* gas-phase dissociation CuCp(py)⁻ → Cu(py) + Cp⁻, py: pyridine: ωB97M-V//ωB97X-D3(BJ) (remark: not checked against measurements) dissociation energy at 0 K 2.05 eV
* gas-phase dissociation SnMe3Br⁺ → SnMe2Br + CH3⁺: ωB97M-V//ωB97X-D3(BJ) (remark: not checked against measurements) dissociation energy at 0 K 3.57 eV
* gas-phase dissociation W(vinyl)Cl5⁻ → W(vinyl)Cl4⁻ + Cl: ωB97M-V//ωB97X-D3(BJ) (remark: not checked against measurements; far from the other functionals) dissociation energy at 0 K 2.63 eV
* gas-phase dissociation BBr3(NCMe)⁺ → BBr2(NCMe) + Br⁺, NCMe: acetonitrile: ωB97M-V//ωB97X-D3(BJ) (remark: not checked against measurements) dissociation energy at 0 K 5.80 eV